gas-phase dissociative electron attachment e⁻ + Zr(CH2Ph)Cl3 → Zr(CH2Ph)Cl2⁻ (rearranged) + Cl by PBE0-D3(BJ)//ωB97X-D3(BJ) (remark: not checked against measurements) -> thermochemical reaction threshold ΔE(0 K) 2.94 eV
F-loss channel forming SeOF⁻ in DEA to gaseous SeOF2 by CCSD(T)//ωB97X-D3(BJ) (remark: not checked against measurements) -> thermochemical reaction threshold ΔE(0 K) 1.99 eV